Relaxed structures from a DFT study of interstitial O near the interface of amorphous ZrO2 on amorphous Al2O3

They can include metastable forms and reference structures, such as a clean host or a free molecule. Learned potentials proposed many of the starting structures, and made any amorphous part.

A periodic cell (Al52O159Zr40, charge -1, net moment 1 μB), relaxed in r2SCAN:
251
Lattice="11 0 0 0 11 0 0 0 23.5601" pbc="T T T"
O 0.72 4.489 0.09
Zr 0.066 6.558 0.111
Al 3.312 7.101 0.066
Zr 4.645 2.2 0.421
Zr 1.192 9.434 0.416
O 9.619 3.109 0.525
O 2.371 0.133 0.618
O 3.695 5.368 0.55
Zr 8.173 1.769 0.822
O 10.319 8.435 0.991
Zr 8.158 8.967 1.048
Zr 4.575 9.902 1.055
O 1.783 7.496 1.213
O 4.481 7.717 1.353
O 8.702 10.958 1.419
O 7.272 5.234 1.478
O 0.88 1.906 1.659
O 6.407 9.81 1.791
O 4.387 1.061 2.02
O 4.968 3.64 1.986
Zr 5.182 5.73 2.001
Zr 0.025 3.801 2.14
O 10.403 5.833 2.071
O 8.515 7.278 2.199
O 0.986 9.657 2.498
O 6.973 1.638 2.57
O 3.47 9.865 2.728
Zr 2.154 0.581 2.775
O 1.631 4.244 3.108
Zr 10.485 7.987 3.056
Zr 8.24 5.43 3.274
Zr 2.779 8.018 3.264
O 8.563 9.111 3.26
O 3.725 6.22 3.367
O 9.45 3.673 3.505
Zr 7.368 10.834 3.529
Zr 5.192 2.407 3.603
O 6.425 6.603 3.586
O 1.116 7.035 3.975
O 3.317 1.62 4.137
O 9.071 0.781 4.206
O 6.933 3.96 4.188
O 1 0.734 4.465
O 9.332 6.926 4.487
O 6.007 9.561 4.484
Zr 2.61 5.015 4.633
O 4.402 3.992 4.656
Zr 7.394 7.944 4.92
Zr 8.363 2.572 4.993
O 10.835 8.964 4.984
O 6.508 1.427 5.095
O 3.316 8.461 5.162
Zr 10.392 10.839 5.514
O 1.807 3.398 5.686
O 8.397 9.73 5.679
O 7.476 6.026 5.837
Zr 2.329 1.413 5.991
Zr 5.804 4.81 5.994
Zr 10.89 7.146 6.059
O 1.581 5.921 6.212
Zr 4.713 9.449 6.158
O 4.152 0.423 6.275
O 10.031 1.999 6.288
O 10.171 5.171 6.325
O 4.143 5.959 6.475
O 7.682 3.472 6.696
O 6.46 8.326 6.694
O 1.293 10.861 6.784
O 4.839 3.258 7.181
Zr 0.706 4.125 7.239
Zr 5.735 1.426 7.465
O 1.072 8.095 7.473
Zr 8.457 5.261 7.566
Zr 7.783 9.719 7.602
O 9.914 10.479 7.578
O 7.764 0.829 7.678
Zr 2.842 6.908 7.733
O 9.345 7.339 7.684
O 1.521 2.316 7.94
O 5.793 10.374 7.944
O 6.394 5.263 8.038
O 3.73 8.754 7.994
Zr 9.549 1.621 8.258
O 9.978 3.741 8.453
Zr 0.726 9.883 8.459
O 1.509 5.448 8.584
O 3.916 1 8.837
Zr 5.066 4.173 9.058
O 6.117 2.38 9.272
O 4.077 6.04 9.446
O 10.981 0.738 9.547
O 8.408 9.328 9.517
O 8.581 5.599 9.602
Zr 4.291 10.077 9.555
Zr 2.223 1.776 9.794
O 3.179 3.641 9.822
Zr 9.469 7.462 9.903
O 2.169 10.427 9.852
O 8.92 2.177 10.141
O 0.062 8.715 10.053
O 5.788 8.514 10.155
O 2.292 7.418 10.285
Zr 2.093 5.343 10.529
O 0.796 3.702 10.638
Zr 9.604 4.061 10.618
O 5.816 10.969 10.684
O 5.587 4.024 11.115
O 10.675 6.074 11.082
Zr 4.479 7.282 11.068
Zr 7.272 9.63 11.191
Zr 5.657 1.886 11.252
Zr 10.142 0.87 11.487
O 3.723 1.56 11.465
O 3.679 9.126 11.469
O 8.463 7.86 11.597
Zr 1.553 8.972 11.569
O 1.28 1.437 11.769
O 8.153 0.392 11.951
O 8.243 4.45 12.141
O 3.268 5.927 12.212
O 6.183 6.587 12.187
O 10.172 2.747 12.295
Al 6.531 4.862 12.272
O 10.905 10.104 12.288
Al 0.882 3.168 12.365
Al 2.739 1.217 12.923
Al 10.794 6.288 12.858
O 1.145 7.465 13.026
O 6.387 2.051 13.11
Al 7.572 7.352 13.113
O 0.72 4.796 13.181
O 6.98 9.099 13.162
O 2.083 10.45 13.358
O 2.224 2.895 13.537
Al 8.048 1.332 13.574
O 9.132 6.313 13.671
Al 2.757 6.59 13.809
O 4.186 0.628 13.906
O 9.794 0.743 13.85
O 6.657 4.706 14.027
Al 0.297 10.664 14.039
Al 8.428 4.554 14.112
O 3.538 8.186 14.149
Al 3.518 9.984 14.408
O 8.628 2.825 14.479
Al 5.56 1.395 14.698
O 4.393 5.92 14.681
O 7.077 0.396 14.78
Al 1.542 4.046 14.832
Al 6.885 9.635 14.847
O 6.796 7.349 14.912
O 0.846 1.17 15.063
Al 10.21 2.106 15.079
O 1.964 5.789 15.243
Al 4.916 7.572 15.201
Al 5.441 4.687 15.275
O 10.829 3.82 15.446
O 5.19 9.479 15.412
O 10.817 9.617 15.373
O 5.191 2.956 15.497
O 8.261 9.146 15.838
O 8.436 5.218 15.954
O 2.938 10.629 15.954
Al 8.223 7.293 16.099
Al 2.184 1.246 16.217
O 2.359 3.118 16.166
O 10.009 7.058 16.37
O 9.621 1.195 16.494
Al 9.326 10.397 16.538
Al 10.242 5.16 16.584
O 5.203 0.819 16.75
Al 0.082 8.439 16.659
O 4.388 7.458 16.887
O 5.894 4.907 17.038
Al 2.226 6.193 16.984
Al 4.391 10.26 17.064
Al 5.467 2.459 17.212
O 1.653 7.883 17.31
O 7.218 2.786 17.483
Al 7.667 4.58 17.463
O 0.709 5.449 17.523
Al 8.491 1.613 17.749
O 7.396 7.231 17.701
O 10.377 9.679 17.793
O 2.514 1.471 17.923
Al 2.54 3.321 17.945
O 8.041 10.925 17.864
O 3.212 5.135 18.019
Al 5.669 7.707 18.039
O 9.575 4.296 18.053
O 5.656 9.469 18.202
O 3.091 10.038 18.387
O 4.415 3.104 18.521
Al 4.924 4.978 18.587
Al 2.203 8.63 18.832
O 1.163 3.499 19.12
Al 7.067 10.111 19.064
Al 0.142 5.019 19.204
O 7.618 5.076 19.175
O 9.107 2.061 19.305
O 5.317 6.589 19.335
Al 8.055 6.91 19.448
Al 10.731 10.348 19.397
Al 2.72 0.454 19.453
O 9.804 6.747 19.57
O 0.898 0.59 19.74
Al 8.804 3.828 19.754
O 0.724 8.946 19.777
O 7.735 8.729 19.89
O 1.182 6.195 20.103
O 3.081 7.901 20.145
O 6.73 0.418 20.286
O 2.773 1.968 20.448
Al 1.018 2.27 20.387
O 5.335 4.396 20.362
Al 0.05 7.499 20.524
O 9.487 10.812 20.523
Al 3.997 3.181 20.569
Al 8.28 1.291 20.715
O 10.242 4.236 20.722
O 3.783 10.604 20.769
O 7.83 3.052 21.049
Al 2.723 6.283 20.978
Al 5.7 6.019 21.113
O 7.323 6.751 21.121
O 3 4.49 21.323
Al 4.004 8.835 21.38
Al 5.324 0.212 21.461
O 5.077 2.197 21.601
Al 7.283 8.448 21.709
O 5.708 9.307 21.684
Al 6.384 3.425 21.875
O 4.336 6.911 21.907
O 0.44 2.396 22.081
O 0.047 7.993 22.214
Al 9.618 10.675 22.276
O 8.559 1.064 22.472
Al 10.318 3.85 22.541
O 6.287 5.037 22.568
O 1.963 6.324 22.611
O 8.516 9.386 22.595
O 9.378 5.511 22.955
O 3.144 8.901 23.026
O 0.166 10.943 23.033
Al 2.478 4.511 23.081
O 5.155 0.304 23.239
O 2.766 2.737 23.413
Al 7.653 5.855 23.354
Al 1.285 1.498 23.484
O 6.593 2.677 23.522
O 7.162 7.559 23.463

A periodic cell (Al52O159Zr40, net moment 2 μB), relaxed in r2SCAN:
251
Lattice="11 0 0 0 11 0 0 0 23.5601" pbc="T T T"
O 0.712 4.491 0.092
Zr 0.057 6.559 0.107
Al 3.303 7.103 0.068
Zr 4.636 2.2 0.418
Zr 1.183 9.434 0.406
O 9.614 3.111 0.521
O 2.367 0.129 0.622
O 3.69 5.369 0.552
Zr 8.166 1.774 0.819
O 10.31 8.441 0.985
Zr 8.144 8.971 1.044
Zr 4.56 9.907 1.059
O 1.771 7.496 1.222
O 4.462 7.719 1.367
O 8.681 10.964 1.445
O 7.266 5.232 1.458
O 0.871 1.899 1.661
O 6.393 9.809 1.792
O 4.383 1.057 2.021
O 4.961 3.64 1.994
Zr 5.179 5.73 1.99
Zr 0.021 3.791 2.132
O 10.38 5.825 2.072
O 8.519 7.281 2.185
O 0.971 9.664 2.492
O 6.973 1.646 2.587
O 3.461 9.86 2.745
Zr 2.142 0.57 2.775
Zr 10.473 7.999 3.043
O 1.63 4.242 3.097
Zr 8.247 5.423 3.231
Zr 2.774 8.007 3.26
O 8.55 9.11 3.267
O 3.727 6.211 3.374
O 9.448 3.66 3.499
Zr 7.367 10.833 3.517
Zr 5.187 2.399 3.599
O 6.439 6.598 3.579
O 1.097 7.043 3.972
O 3.315 1.607 4.14
O 9.056 0.778 4.244
O 6.942 3.973 4.197
O 1 0.723 4.484
O 9.31 6.918 4.484
O 6.008 9.568 4.489
Zr 2.61 4.996 4.621
O 4.401 3.974 4.667
Zr 7.38 7.934 4.919
Zr 8.356 2.584 5.003
O 10.822 8.968 4.971
O 6.499 1.446 5.124
O 3.315 8.428 5.183
Zr 10.391 10.83 5.516
O 1.794 3.38 5.677
O 8.405 9.701 5.708
O 7.434 6.044 5.888
Zr 2.344 1.412 5.988
Zr 5.797 4.79 6
Zr 10.861 7.129 6.022
O 1.539 5.899 6.179
Zr 4.713 9.447 6.152
O 4.17 0.426 6.288
O 10.041 2.032 6.31
O 10.12 5.17 6.337
O 4.112 5.925 6.481
O 7.632 3.478 6.711
O 6.441 8.333 6.7
O 1.336 10.844 6.802
O 4.82 3.239 7.198
Zr 0.662 4.094 7.205
Zr 5.757 1.42 7.446
O 1.027 8.089 7.436
Zr 8.419 5.264 7.587
Zr 7.796 9.687 7.616
O 9.948 10.47 7.58
O 7.785 0.812 7.691
Zr 2.8 6.91 7.669
O 9.295 7.346 7.712
O 1.517 2.311 7.949
O 3.707 8.748 7.988
O 5.804 10.373 7.966
O 6.349 5.273 8.083
Zr 9.569 1.599 8.268
Zr 0.767 9.877 8.443
O 9.952 3.735 8.467
O 1.493 5.415 8.544
O 3.919 0.975 8.864
Zr 5.032 4.152 9.059
O 6.11 2.385 9.284
O 3.975 6.111 9.471
O 8.476 9.355 9.546
Zr 4.311 10.037 9.544
O 0.009 0.71 9.56
O 8.558 5.595 9.633
Zr 2.224 1.749 9.794
O 3.157 3.657 9.833
Zr 9.45 7.44 9.9
O 2.187 10.411 9.891
O 2.003 7.488 10.075
O 5.88 8.494 10.13
O 0.106 8.652 10.083
O 8.948 2.149 10.157
Zr 2.034 5.322 10.488
O 0.795 3.674 10.63
Zr 9.608 4.046 10.621
O 5.78 10.928 10.764
O 5.565 4.058 11.123
O 10.693 6.042 11.065
Zr 4.699 7.183 11.07
Zr 7.321 9.654 11.21
Zr 5.651 1.873 11.251
O 3.675 8.916 11.361
Zr 10.157 0.889 11.5
O 3.72 1.592 11.472
O 8.502 7.869 11.617
Zr 1.551 9 11.613
O 1.288 1.436 11.788
O 8.16 0.408 11.96
O 3.207 6.073 12.107
O 8.273 4.41 12.157
O 6.283 6.537 12.202
O 10.194 2.76 12.313
Al 6.573 4.789 12.302
O 10.918 10.107 12.289
Al 0.905 3.171 12.372
Al 10.804 6.282 12.845
Al 2.753 1.234 12.934
O 1.125 7.489 13.017
O 6.396 2.081 13.101
Al 7.63 7.349 13.14
O 0.775 4.818 13.154
O 6.992 9.086 13.162
O 2.11 10.444 13.34
O 2.248 2.91 13.542
Al 8.054 1.347 13.58
O 9.16 6.297 13.666
O 9.806 0.748 13.845
Al 2.754 6.62 13.781
O 4.203 0.629 13.895
Al 0.306 10.675 14.049
Al 8.458 4.55 14.149
O 6.688 4.697 14.052
O 3.54 8.204 14.141
Al 3.537 9.994 14.421
O 8.637 2.819 14.498
O 4.413 5.927 14.596
Al 5.562 1.406 14.705
O 7.076 0.402 14.764
Al 1.562 4.067 14.835
Al 6.89 9.643 14.846
O 6.815 7.345 14.912
O 0.863 1.179 15.049
Al 10.224 2.113 15.08
O 1.993 5.809 15.232
Al 4.924 7.573 15.182
Al 5.44 4.699 15.268
O 10.835 3.844 15.417
O 5.195 9.479 15.409
O 10.831 9.623 15.372
O 5.177 2.97 15.487
O 8.268 9.156 15.833
O 8.451 5.226 15.96
O 2.945 10.648 15.952
Al 8.23 7.307 16.117
Al 2.188 1.261 16.223
O 2.355 3.13 16.17
O 10.015 7.07 16.371
O 9.637 1.2 16.496
Al 9.33 10.404 16.545
Al 10.254 5.174 16.588
O 5.214 0.833 16.728
Al 0.091 8.447 16.663
O 4.396 7.424 16.862
O 5.896 4.913 17.029
Al 2.246 6.21 16.983
Al 4.394 10.282 17.07
Al 5.47 2.476 17.204
O 1.664 7.896 17.312
O 7.224 2.794 17.465
Al 7.671 4.587 17.462
O 0.725 5.459 17.513
Al 8.494 1.62 17.745
O 7.395 7.238 17.703
O 10.38 9.685 17.794
O 2.523 1.48 17.924
Al 2.546 3.333 17.95
O 8.04 10.932 17.858
O 3.219 5.141 18.02
Al 5.664 7.707 18.029
O 9.588 4.308 18.055
O 5.654 9.471 18.187
O 3.094 10.049 18.386
O 4.423 3.109 18.516
Al 4.93 4.982 18.588
Al 2.204 8.643 18.838
O 1.167 3.507 19.118
Al 7.064 10.115 19.061
Al 0.147 5.024 19.199
O 7.619 5.078 19.173
O 9.097 2.07 19.304
O 5.32 6.596 19.332
Al 10.731 10.357 19.398
Al 2.718 0.463 19.457
Al 8.05 6.914 19.454
O 9.799 6.759 19.572
O 0.896 0.601 19.736
Al 8.807 3.836 19.757
O 0.724 8.956 19.781
O 7.721 8.731 19.892
O 1.18 6.203 20.101
O 3.082 7.905 20.144
O 6.723 0.423 20.282
O 2.772 1.977 20.449
Al 1.016 2.281 20.387
O 5.334 4.401 20.359
Al 0.049 7.507 20.524
O 9.481 10.818 20.519
Al 3.996 3.188 20.573
Al 8.274 1.296 20.716
O 10.247 4.241 20.72
O 3.775 10.609 20.772
Al 2.719 6.288 20.979
O 7.836 3.061 21.061
Al 5.692 6.023 21.114
O 7.322 6.751 21.132
O 2.998 4.496 21.326
Al 3.998 8.839 21.383
Al 5.319 0.214 21.461
O 5.075 2.202 21.606
Al 7.274 8.454 21.708
O 5.701 9.313 21.685
Al 6.382 3.429 21.879
O 4.329 6.916 21.91
O 0.435 2.398 22.081
O 0.052 8.002 22.217
Al 9.614 10.675 22.27
O 8.548 1.059 22.476
Al 10.313 3.852 22.536
O 6.271 5.039 22.568
O 1.956 6.326 22.614
O 8.512 9.386 22.596
O 9.373 5.517 22.949
O 3.137 8.902 23.03
O 0.157 10.947 23.034
Al 2.471 4.512 23.081
O 5.145 0.306 23.241
Al 7.644 5.866 23.329
O 2.757 2.738 23.416
Al 1.279 1.498 23.483
O 6.585 2.681 23.53
O 7.143 7.567 23.466

A periodic cell (Al52O159Zr40, charge +1, net moment 1 μB), relaxed in r2SCAN:
251
Lattice="11 0 0 0 11 0 0 0 23.5601" pbc="T T T"
O 0.758 4.5 0.101
Zr 0.029 6.525 0.192
Zr 1.257 9.483 0.281
Zr 4.649 2.129 0.403
O 2.427 0.163 0.454
O 9.649 3.085 0.525
O 3.868 5.346 0.508
O 6.809 7.174 0.561
Zr 8.16 1.791 0.775
O 9.724 7.979 1.074
Zr 7.966 9.041 1.069
Zr 4.577 9.895 1.058
O 7.474 5.108 1.394
O 1.33 7.659 1.441
O 8.601 10.909 1.376
O 4.312 7.665 1.476
O 0.932 1.9 1.605
Zr 5.37 5.652 1.931
O 4.378 0.955 1.988
O 5.031 3.57 1.994
O 10.262 5.656 2.038
O 6.271 9.828 2.09
Zr 0.102 3.745 2.166
O 0.578 9.975 2.201
O 7.013 1.608 2.522
O 3.167 9.745 2.546
Zr 2.108 0.575 2.727
Zr 10.648 8.236 2.918
O 1.729 4.306 3.057
O 8.539 9.009 3.134
Zr 8.426 5.338 3.177
Zr 2.959 7.817 3.223
O 6.749 6.691 3.325
O 3.984 6.058 3.436
Zr 5.253 2.284 3.582
O 9.594 3.618 3.587
Zr 7.538 10.847 3.584
O 1.171 7.097 3.941
O 9.213 0.842 4.127
O 3.342 1.546 4.098
O 7.041 3.99 4.147
O 9.431 6.921 4.275
O 1.042 0.714 4.453
O 6.066 9.511 4.484
Zr 2.786 4.826 4.659
O 4.516 3.786 4.76
Zr 7.549 7.877 4.799
O 10.869 9.038 4.876
O 6.624 1.383 5.016
Zr 8.409 2.586 5.011
O 3.421 8.432 5.057
Zr 10.419 10.885 5.518
O 1.771 3.322 5.635
O 8.391 9.819 5.579
O 7.483 6.073 5.812
Zr 0.127 7.138 5.784
Zr 2.377 1.373 5.989
Zr 5.894 4.726 6.043
O 1.704 5.842 6.118
O 4.216 0.392 6.282
O 10.06 2.001 6.303
Zr 4.667 9.412 6.254
O 10.218 5.412 6.448
O 4.201 5.87 6.486
O 6.46 8.392 6.501
O 7.755 3.555 6.677
O 1.332 10.836 6.776
O 4.928 3.192 7.248
Zr 0.695 4.098 7.222
O 1.04 8.018 7.389
O 9.932 10.438 7.544
Zr 5.74 1.339 7.624
Zr 8.46 5.375 7.599
Zr 7.864 9.607 7.62
O 7.772 0.802 7.689
Zr 2.861 6.817 7.737
O 8.903 7.6 7.84
O 1.575 2.326 7.926
O 3.688 8.712 7.965
O 5.827 10.264 8.017
O 6.413 5.25 8.059
Zr 9.538 1.613 8.282
O 9.986 3.751 8.428
Zr 0.731 9.835 8.448
O 1.545 5.387 8.541
O 3.931 0.943 8.859
Zr 5.084 4.144 9.106
O 6.13 2.34 9.373
O 4.091 6.017 9.449
O 10.988 0.722 9.523
O 8.606 5.627 9.613
O 8.426 9.537 9.622
Zr 4.281 10.028 9.613
Zr 2.216 1.762 9.81
O 3.188 3.625 9.822
O 2.16 10.394 9.847
Zr 9.388 7.539 9.95
O 0.05 8.701 10.026
O 8.938 2.193 10.135
O 2.277 7.396 10.234
O 5.782 8.504 10.175
Zr 2.092 5.343 10.53
O 0.791 3.72 10.646
Zr 9.606 4.09 10.633
O 5.719 10.957 10.777
O 10.645 6.1 11.097
Zr 4.49 7.25 11.091
O 5.57 4.026 11.161
Zr 7.238 9.693 11.245
Zr 5.63 1.885 11.349
Zr 10.108 0.879 11.489
O 3.683 1.575 11.48
O 3.65 9.075 11.489
O 8.397 7.895 11.623
Zr 1.523 8.954 11.573
O 1.249 1.443 11.769
O 8.086 0.476 11.977
O 8.241 4.467 12.153
O 3.235 5.932 12.22
O 6.162 6.588 12.22
O 10.154 2.756 12.291
Al 6.53 4.862 12.31
O 10.882 10.105 12.276
Al 0.86 3.18 12.375
Al 2.707 1.231 12.943
Al 10.767 6.3 12.872
O 1.129 7.473 13.029
O 6.358 2.1 13.187
O 0.678 4.803 13.207
Al 7.535 7.376 13.154
O 6.963 9.127 13.21
O 2.064 10.457 13.359
O 2.202 2.914 13.54
Al 8.027 1.369 13.616
O 9.104 6.345 13.694
O 9.776 0.759 13.847
Al 2.743 6.602 13.83
O 4.164 0.656 13.931
Al 0.276 10.681 14.033
O 6.657 4.729 14.063
Al 8.424 4.583 14.154
O 3.512 8.198 14.181
Al 3.495 9.999 14.425
O 8.633 2.854 14.499
O 4.374 5.929 14.699
O 7.061 0.425 14.825
Al 5.533 1.416 14.758
Al 1.52 4.069 14.841
O 6.769 7.357 14.946
Al 6.862 9.665 14.891
O 0.835 1.194 15.05
Al 10.207 2.128 15.091
Al 4.893 7.585 15.225
Al 5.439 4.714 15.309
O 1.936 5.813 15.265
O 5.16 9.499 15.436
O 10.791 9.646 15.373
O 10.823 3.842 15.499
O 5.195 2.987 15.552
O 8.237 9.155 15.874
O 8.425 5.239 15.991
O 2.916 10.652 15.973
Al 8.224 7.298 16.103
Al 2.163 1.274 16.213
O 2.355 3.148 16.165
O 10.008 7.079 16.366
O 9.613 1.216 16.501
Al 9.318 10.415 16.539
Al 10.235 5.192 16.616
Al 0.073 8.461 16.647
O 5.189 0.849 16.788
O 4.391 7.442 16.919
Al 2.206 6.23 17
O 5.883 4.942 17.089
Al 4.367 10.287 17.076
Al 5.469 2.491 17.26
O 1.647 7.928 17.315
Al 7.653 4.678 17.545
O 7.217 2.846 17.58
O 0.678 5.535 17.585
O 7.427 7.178 17.725
Al 8.488 1.643 17.759
O 10.365 9.682 17.797
O 2.454 1.498 17.923
Al 2.511 3.346 17.942
O 8.037 10.952 17.869
Al 5.698 7.707 18.036
O 9.535 4.377 18.109
O 3.176 5.182 18.061
O 5.644 9.471 18.172
O 3.081 10.074 18.426
O 4.364 3.129 18.53
Al 4.878 5.01 18.598
Al 2.173 8.668 18.837
Al 7.026 10.142 19.032
O 1.134 3.558 19.1
O 9.153 2.049 19.317
Al 0.128 5.077 19.256
O 7.624 5.129 19.324
O 5.386 6.608 19.368
Al 10.692 10.361 19.39
Al 2.629 0.508 19.45
Al 8.068 6.929 19.512
O 0.813 0.64 19.729
O 9.795 6.807 19.713
Al 8.812 3.812 19.775
O 7.675 8.712 19.843
O 0.712 8.984 19.826
O 3.042 7.898 20.148
O 6.706 0.471 20.238
O 1.123 6.212 20.27
O 2.686 2.029 20.439
Al 0.924 2.331 20.355
O 5.302 4.389 20.355
O 9.425 10.741 20.525
Al 3.928 3.209 20.56
Al 0.049 7.573 20.646
Al 8.281 1.267 20.701
O 10.265 4.178 20.73
O 3.621 10.691 20.826
O 7.82 3.014 21.042
Al 2.705 6.304 21.032
Al 5.747 6 21.091
Al 3.931 8.931 21.298
O 5.624 9.417 21.331
Al 5.252 0.267 21.383
O 2.978 4.531 21.36
O 7.346 6.847 21.4
O 5.007 2.179 21.58
Al 7.168 8.615 21.589
Al 6.343 3.376 21.811
O 4.389 6.901 21.858
O 0.447 2.397 22.088
Al 9.576 10.598 22.276
O 0.132 8.112 22.361
O 8.534 1.002 22.465
O 6.295 4.973 22.522
Al 10.359 3.837 22.551
O 8.466 9.285 22.601
O 2.055 6.402 22.765
O 9.42 5.492 22.873
O 3.231 8.859 23.028
O 0.13 10.928 23.001
Al 2.528 4.535 23.126
O 5.234 0.223 23.2
Al 7.699 5.767 23.214
Al 1.322 1.516 23.422
O 2.805 2.766 23.427
O 6.273 8.349 23.386
O 6.571 2.637 23.471
Al 3.587 7.063 23.491
